Task: estimate the DFT-HSE06 result for LiSbS (No. 12) (P = 3 GPa).
Answer: lowest Γ-point phonon frequency excluding acoustic modes (imaginary reported as negative) 68.25 cm^-1

Q: What does MACE-MPA-0 (machine-learned potential) give for ScHOSe (P21/m)?
A: The lowest Γ-point phonon frequency excluding acoustic modes (imaginary reported as negative) is 92.72 cm^-1.

Q: What does DFT (LDA) give for Sc$_2$CuAsS$_2$ (No. 119)?
A: The lowest Γ-point phonon frequency excluding acoustic modes (imaginary reported as negative) is 16.20 cm^-1.

Q: What does DFT-PBEsol give for Au$_2$Ca$_2$AsP (No. 156)?
A: The lowest Γ-point phonon frequency excluding acoustic modes (imaginary reported as negative) is 25.42 cm^-1.

Task: estimate the PET-MAD-S 1.6 (machine-learned potential) result for Al$_2$Pt$_3$Sc (No. 123).
Answer: lowest Γ-point phonon frequency excluding acoustic modes (imaginary reported as negative) 59.89 cm^-1

Task: estimate the DFT-HSE06 result for AcRhH6 (R-3m).
Answer: lowest Γ-point phonon frequency excluding acoustic modes (imaginary reported as negative) 80.10 cm^-1

Task: estimate the DFT-HSE06 result for cubic Y2O3 (Ia-3).
Answer: lowest Γ-point phonon frequency excluding acoustic modes (imaginary reported as negative) 113.2 cm^-1

Q: What does PET-MAD-S 1.6 (machine-learned potential) give for GaNbO4 (Cmcm)?
A: The lowest Γ-point phonon frequency excluding acoustic modes (imaginary reported as negative) is 123.7 cm^-1.

Task: estimate the PET-MAD-S 1.6 (machine-learned potential) result for BeZn4S5 (I-4m2).
Answer: lowest Γ-point phonon frequency excluding acoustic modes (imaginary reported as negative) 73.52 cm^-1, mean κ$_{lat}$ (T = 300 K) 22.30 W m⁻¹ K⁻¹, basal-plane (⊥ c) lattice thermal conductivity at T = 300 K 25.04 W m⁻¹ K⁻¹ and isotropic average of the lattice thermal conductivity tensor at 300 K in the absence of isotopic disorder 23.73 W m⁻¹ K⁻¹

Task: estimate the DFT-PBEsol result for Ga2Si2O7 (C2/m) (remark: doubtful: two programs disagree under PBEsol).
Answer: lowest Γ-point phonon frequency excluding acoustic modes (imaginary reported as negative) 56.32 cm^-1

Q: What does r2SCAN+D3(BJ) give for BiYO$_2$I$_2$ (No. 99) (+2% (001) biaxial strain)?
A: The lowest Γ-point phonon frequency excluding acoustic modes (imaginary reported as negative) is 34.94 cm^-1.

Task: estimate the DFT-r2SCAN result for K$_6$Fr$_2$Te$_3$Se (No. 42) (in the unit cell of Fr$_2$Rb$_6$Te$_3$Se).
Answer: lowest Γ-point phonon frequency excluding acoustic modes (imaginary reported as negative) 14.75 cm^-1, direction-averaged optical dielectric constant 3.269 and mean long-wavelength refractive index 1.808

Q: What does DFT-HSE06 give for Zn$_4$Ag (No. 12)?
A: The lowest Γ-point phonon frequency excluding acoustic modes (imaginary reported as negative) is 74.10 cm^-1.

Task: estimate the r2SCAN+D3(BJ) result for Pb2ZnI6 (P-31m) (on the lattice of Pb2CdI6).
Answer: lowest Γ-point phonon frequency excluding acoustic modes (imaginary reported as negative) 10.73 cm^-1

Q: What does PET-OMAD-S (machine-learned potential) give for Cu$_3$Nb (No. 123)?
A: The lowest Γ-point phonon frequency excluding acoustic modes (imaginary reported as negative) is 129.4 cm^-1.

Q: What does DFT-PBEsol give for A15 W ((110) biaxial strain, ε$_∥$ = +2.4%, ε$_⊥$ = 0)?
A: The lowest Γ-point phonon frequency excluding acoustic modes (imaginary reported as negative) is 88.91 cm^-1.